Computed values

| compound | case | theory | remark | result |
|---|---|---|---|---|
| O vacancy near the SiO₂/GaN interface, polar faces of GaN | interface 1, GaN (0001) (Ga face)/amorphous SiO₂, d = 0.7 Å into the SiO₂, site bonded to 2 Ga + 1 Si atoms | TASK | one site in one model; a metastable level in HSE06; the same calculation in HSE06 missed its lab check | (+2/+1) charge transition level above the VBM of GaN 1.56 eV; (+1/0) charge transition level above the VBM of GaN 1.03 eV |
| near-interface Ga dangling bond with three N back-bonds at Si₃N₄ on both polar faces of GaN | 0.6 Å inside GaN from interface 1, Si₃N₄/GaN on the (0001) Ga face | DFT-HSE06 | one site in one model; the defect moves or rebonds away from this site; this method failed its lab check on Si and SiC | (+1/-1) charge transition level above the VBM of GaN 2.44 eV |
| an N vacancy near the interface of Al2O3 on GaN(0001) | 3.5 Å into the GaN from interface 2, the N face, (000-1), of GaN against Al2O3, at a site bonded to 4 Ga | TASK | one site in one model; a metastable level in HSE06; not converged with the cell's size; the same calculation in HSE06 missed its lab check | (+3/+2) charge transition level above the VBM of GaN 0.24 eV |
| interstitial H in the near-interface region of a pseudomorphic Al₀.₂₅Ga₀.₇₅N/GaN(0001) heterostructure | 0.1 Å into the Al0.25Ga0.75N from interface 2, the N face, (000-1), of GaN against Al0.25Ga0.75N, bonded to 1 Ga + 1 N at charge +1, bonded to 1 Al + 2 Ga at charge -1 | HISS | one site in one model; one charge is only metastable; its depth differs with its charge; the same calculation in HSE06 missed its lab check | (+1/0) charge transition level above the VBM of GaN 4.17 eV |